Simulation summary

Task: estimate the r2SCAN meta-GGA result for Zr4Ti2NbBi [Amm2].
Answer: bulk modulus K 104 GPa

Task: estimate the HISS result for Mn2Ga [Fmmm].
Answer: calculated band-gap energy 0.00 eV
Measurements on Mn2Ga (tetragonal DO22, I4/mmm) find a band gap of 0 eV (a metal, no gap).

Q: What does DFT (PBEsol) give for a (11-20)-oriented slab of Sc2AsSe (slab thickness ca. 10 Å, Miller indices {110} in the underlying cubic lattice, Sm substitution at the outermost Sc positions)?
A: The electronic DOS in a window of about ±0.2 eV centered on the Fermi energy is 2.218 states/eV per atom, the DOS spin polarization near EF is 90.38 % and the maximum atom-resolved spin moment is 5.554 Bohr magnetons.

Task: estimate the r2SCAN meta-GGA result for Zr2Zn3 [Cmcm].
Answer: V/N 17.8 Å^3/atom

Task: estimate the GW (G0W0@r2SCAN) result for the (001) surface of CsBH4 [F-43m] (3.6 Å film) (remark: doubtful).
Answer: calculated smallest valence-to-conduction band gap at the same k-point 8.983 eV

Task: estimate the DFT-LDA result for a (100)-oriented BaCdAsF surface [P4/nmm] (8.8-Å-thick slab) (remark: doubtful: it includes the strain energy of another functional's geometry).
Answer: surface energy γ 0.75 J m⁻²

Q: What does DFT (PBEsol) give for a lead-on-gallium substitution (site 1 of 3) in Sr2NiZn3Ga4 [C222] (substitution level 1/12)?
A: The substitutional energy is 0.52 eV.

Task: estimate the r2SCAN meta-GGA result for a (0001)-oriented TaIr3 surface [R-3m] (11.1-Å-thick slab).
Answer: electronic DOS in a window of about ±0.2 eV centered on the Fermi energy 0.656 states/eV per atom

Q: What does HSE06 hybrid DFT give for a rubidium-on-strontium substitution in SrCuO2 [Cmcm] (with 25% rubidium)?
A: The electronic DOS in a window of about ±0.4 eV centered on the Fermi energy is 0.132 states/eV per atom.

Task: estimate the GAM result for CaAl2Te4 [P4/nbm].
Answer: static relative permittivity 17.6

Q: What does r2SCAN meta-GGA give for the (110) surface of Hf2CrRh [P4/mmm] (4.5 Å film)?
A: The magnetic moment per atom is 0.81 μ_B/atom.

Q: What does HSE06 hybrid DFT give for a sulfur-on-tellurium substitution (next to 3 Sb) in a sheet of ScSbSe2Te (substitution level 1/6) (remark: doubtful)?
A: The electron affinity is 3.79 eV.

Task: estimate the DFT (PBEsol) result for a neutral missing gallium atom in Hf6CuGa2 [P-62m] (27-atom host supercell, chemical potentials taken from the elemental phases).
Answer: formation energy 3.18 eV

Task: estimate the DFT (PBEsol) result for the (11-20) surface of TlMnSbI6 [P312] (7.5 Å film).
Answer: surface energy γ 0.10 J m⁻²

Task: estimate the r2SCAN meta-GGA result for a neutral H interstitial in Hf4AlC3 [P63/mmc] (48-atom cell).
Answer: maximum host-atom displacement 0.272 angstrom

Q: What does LDA+U+SOC give for a tungsten-on-arsenic substitution (6-fold site) in monoclinic As2Te3 (substitution level 1/12) (remark: doubtful: the moment doesn't fit the electron count, so bands are partly filled on this k-mesh)?
A: The M_tot per cell is 1.842 Bohr magnetons, the maximum atom-resolved spin moment is 1.115 Bohr magnetons and the maximum absolute site-resolved orbital moment m_orb is 0.101 Bohr magnetons.

Task: estimate the HSE06 hybrid DFT result for Li4Ba2SrCaBi4 [C2/m].
Answer: calculated band-gap energy 0.79 eV

Q: What does r2SCAN+D4 give for a gold-on-zinc substitution (site 3 of 5) in Be5Zn5S8Te2 [Cm] (substitution level 1/10) (remark: doubtful)?
A: The M_tot per cell is 0.289 Bohr magnetons and the maximum atom-resolved spin moment is 0.046 Bohr magnetons.

Task: estimate the r2SCAN meta-GGA result for a lead-on-indium substitution (site 2 of 4) in In4Ga2AsSb5 [P3m1] (substitution level 1/12) (remark: doubtful).
Answer: substitutional energy 0.93 eV

Q: What does DFT (PBEsol) give for a cadmium-on-copper substitution in CuHg2BSe4 [I-4] (substitution level 1/5)?
A: The substitutional energy is 0.01 eV.

Q: What does PET-OMAD-S (machine-learned potential) give for SnHfS3 [Pnma]?
A: The formation energy from the elements is -1.17 eV atom⁻¹.

Q: What does HSEsol give for La2AuAl7 [P4mm]?
A: The electronic DOS in a window of about ±0.4 eV centered on the Fermi energy is 0.301 states/eV per atom.

Task: estimate the r2SCAN meta-GGA result for a neutral O vacancy (5-fold site) in MgSnO2 [Aem2] (32-atom cell).
Answer: calculated largest eigenvalue gap in the neighborhood of the Fermi level 1.031 eV and calculated energy separation between the highest filled and lowest empty states 1.031 eV

Q: What does LDA (VWN) give for Nb2CoIrPb2 [P-4m2] (remark: doubtful: it includes the strain energy of another functional's geometry)?
A: The E_mix (ref. NbIrPb and NbCoPb, both F-43m) is 16.17 meV atom⁻¹.

Task: estimate the r2SCAN meta-GGA result for Li2AlGaSeTe3 [P1].
Answer: formation energy from the elements -0.88 eV atom⁻¹

Q: What does r2SCAN meta-GGA give for a zinc-on-magnesium substitution (site 1 of 5) in Mg12In3Bi [P4/mmm] (substitution level 1/24)?
A: The length of lattice vector a is 4.469 angstrom, the c is 17.91 angstrom, the average nearest-neighbor distance at the 12-coordinate dopant site is 3.095 angstrom and the change in cell volume per atom is -1.069 %.

Task: estimate the DFT-LDA result for a (100)-oriented LiBaGaP2 surface [C2/m] (21.6-Å-thick slab).
Answer: ionization potential 3.49 eV

Q: What does DFT (PBEsol) give for Si substituting for P (next to 5 Nb and 1 Ta) in Ta2Nb4As3P3 [Cm] (1 in 9)?
A: The electronic DOS in a window of about ±0.4 eV centered on the Fermi energy is 0.302 states/eV per atom.

Task: estimate the DFT (PBEsol) result for Sc substituting for Ag in AgInSe2 [R-3m] (1 in 7).
Answer: length of lattice vector a 3.951 angstrom, c 19.44 angstrom, average nearest-neighbor distance at the 6-coordinate dopant site 2.732 angstrom and change in cell volume per atom 1.109 %

Q: What does HSE06 hybrid DFT give for the (11-20) surface of CoNiCu2 [P3m1] (7.4 Å film) (remark: doubtful: it includes the strain energy of another functional's geometry)?
A: The surface energy γ is 1.50 J m⁻².

Task: estimate the DFT (PBEsol) result for Li3AgPb4Te4F4 [I-42m].
Answer: formation energy from the elements -1.23 eV atom⁻¹

Q: What does HSE06 hybrid DFT give for a (100)-oriented Mg2Cd3STe4 surface [Imm2] (4.5-Å-thick slab)?
A: The surface energy γ is 0.23 J m⁻².